Simulation summary

- Al diffusion along the Σ3(111)[1-10] symmetric tilt GB in fcc Rh: r2SCAN meta-GGA (remark: this method missed its lab check) Arrhenius activation energy for diffusion along [1-10], including any point-defect formation term 3.24 eV, Arrhenius activation energy for diffusion along [11-2], including any point-defect formation term 3.24 eV, activation energy difference relative to bulk diffusion, along the easiest direction -0.22 eV, ΔQ + E_seg for the direction of lowest activation energy, with ΔQ = Qgb − Q_bulk -0.31 eV
- Ar diffusion along the coincidence-site-lattice interface between Rh(111) and Al-terminated α-Al2O3(0001), matched at 3:1 surface cells, rotated by 30°, Al2O3 strained by -2.2% and -2.2%: DFT (PBEsol) (remark: the same calculation in r2SCAN missed its lab check; an idealized interface; the cell's two interfaces act on each other across the thin layer) Arrhenius activation energy for diffusion along [-101], including any point-defect formation term 2.51 eV, Arrhenius activation energy for diffusion along [1-21], including any point-defect formation term 2.51 eV, activation energy difference relative to bulk diffusion, along the easiest direction -0.59 eV, ΔQ + E_seg for the direction of lowest activation energy, with ΔQ = Qgb − Q_bulk -3.29 eV
- Co diffusion along the coherent interface of Cu(111) with two sheets of h-BN, matched at 1:1 surface cells, rotated by 0°, BN strained by 0.7% and 0.7%: rev-vdW-DF2 (remark: the same calculation in r2SCAN missed its lab check; an idealized interface) Arrhenius activation energy for diffusion along [-101], including any point-defect formation term 1.55 eV, Arrhenius activation energy for diffusion along [1-21], including any point-defect formation term 1.55 eV, activation energy difference relative to bulk diffusion, along the easiest direction -0.56 eV, ΔQ + E_seg for the direction of lowest activation energy, with ΔQ = Qgb − Q_bulk -0.52 eV
- interphase-boundary diffusion of N along coincidence-matched Cu(111)/Ta-terminated WC-prototype TaN(0001), matched at 4:3 surface cells, rotated by 30°, TaN strained by -0.6% and -0.6%: RPBE (remark: the same calculation in r2SCAN missed its lab check; an idealized interface) Arrhenius activation energy for diffusion along [-101], including any point-defect formation term 0.72 eV, Arrhenius activation energy for diffusion along [1-21], including any point-defect formation term 0.72 eV, activation energy difference relative to bulk diffusion, along the easiest direction -0.14 eV, ΔQ + E_seg for the direction of lowest activation energy, with ΔQ = Qgb − Q_bulk -2.90 eV